First-principles data

Ti₅Mn₄ (P-31m, trigonal), dilute limit of Cu doping by DFT (r2SCAN) → solution energy of Cu -0.21 eV, dissolution energy of copper at saturation 0.14 eV, change in crystal volume on incorporating a single copper impurity -0.8 Å^3